DFT results

Within r²SCAN+SOC, Hf incorporated on the Nb sublattice in A15 PtNb3 (on 1 of 24 sublattice sites) is found to have a density of states within about 0.4 eV of the Fermi level of 0.995 states/eV per atom.

A neutral Au-on-Rh antisite in In3AuRh2Y3 (space group P31m) (supercell size: 27 atoms) was studied in HSE06, where its density of states within about 0.4 eV of the Fermi level equals 0.512 states/eV per atom.

Within OFR2, Mn4NiAuN2 (space group P-6m2) is found to have a density of states within about 0.4 eV of the Fermi level of 0.591 states/eV per atom, a spin polarisation near the Fermi level of -29.38 % and a largest spin moment on one atom of 2.892 μB.

TiCu2MgS4 (space group I-4) was studied in AM05, where its elastic constant C44 equals 20.73 GPa, its highest zone-centre vibration of the computed cell equals 408.6 cm⁻¹, its Poisson's ratio (Hill average) equals 0.398, its longitudinal speed of sound in a polycrystal equals 5.367 km/s, its transverse speed of sound in a polycrystal equals 2.206 km/s and its elastic Debye temperature equals 276.3 K.